First-principles data

r2SCAN+rVV10 predicts that hexagonal gallium nitride (0001)A covered by cubic TmIn3(111) (remark: this method failed a lab check: work of separation) has an interfacial work of separation of 3.41 J m⁻².

r2SCAN meta-GGA predicts that a Ti3W/a-Al2O3 gate stack (remark: a learned potential made the glass; this method failed a lab check: effective work function on HfO₂) has an effective work function (EWF) of 3.69 eV.

r2SCAN+rVV10 with HSE06 band edges predicts that the hexagonal magnesium telluride (10-10)/cubic lead selenide (111) heterojunction has a band offset VBM(MgTe) − VBM(PbSe) of -1.06 eV and a band offset CBM(MgTe) − CBM(PbSe) of 1.74 eV.

r2SCAN+rVV10 with HSE06's edges gives orthorhombic HfSrO3 in #62 (partner: Al(001)) a ΦBn at the interface with Al(001) (r2SCAN+rVV10 with HSE06 band edges) of 1.78 eV and a p-type Schottky barrier height with Al(001) (r2SCAN+rVV10, HSE06 band edges) of 4.09 eV.

r2SCAN+rVV10 with HSE06 band edges predicts that P63/mmc CuAlO2(11-20) on R-3 CaPdF6(01-12) has a band offset VBM(CuAlO2) − VBM(CaPdF6) of 2.00 eV and a band offset CBM(CuAlO2) − CBM(CaPdF6) of 1.07 eV.

r2SCAN meta-GGA gives the (01-13) facet of trigonal AlCuBaSi2S7 in #144 (remark: may be polar) a specific surface energy of 0.46 J m⁻².

r2SCAN meta-GGA predicts that Sr5Ge3 on Ge(110) has an interfacial energy of 0.280 J m⁻².

r2SCAN+rVV10 with HSE06 band edges gives the cubic calcium selenide (100)/cubic magnesium stannide (111) heterojunction a band offset VBM(CaSe) − VBM(Mg2Sn) of -2.49 eV and a band offset CBM(CaSe) − CBM(Mg2Sn) of 0.315 eV.